Computed values

With r²SCAN+rVV10, we obtain for Nb₃O₇ in P2₁/m, no. 11 a magnetic moment of 0.00 μB/atom. With r²SCAN, we obtain for Hf₂N₃Ti₂ in C2/m, no. 12 a magnetic moment of 0.00 μB/atom.